Calculated properties

rutile SnO2 (P42/mnm), Ga on Sn's site, charge +1, spin 1, about C2v symmetry, nucleus: Sn with 6 O at 2.01 to 2.19 Å, 2.19 Å from the atom with the most spin, mean of 2 alike by PBEsol on HSE06 geometries (remark: not a gapped ground state in this method; the isotropic part lacks core polarization) => ¹¹⁹Sn isotropic hyperfine parameter 75.5 MHz, A_dip(¹¹⁹Sn) (A∥ = A_iso + 2A_dip) 1.79 MHz